Simulation summary

Task: estimate the GGA-PBEsol result for the band of the Si-H stretch of SiH bonded to three Si (one mode per cell) at the reacting site after the step Si-H* + SiMe3Cl → Si-SiMe3* + HCl on H-saturated Si(100)-2×1 (two H per dimer, one on each Si) (supercell cross-section 1.2 nm²) (remark: not checked against measurements; the product may have lower forms).
Answer: infrared intensity per cell for polarization perpendicular to the surface 9.6 km/mol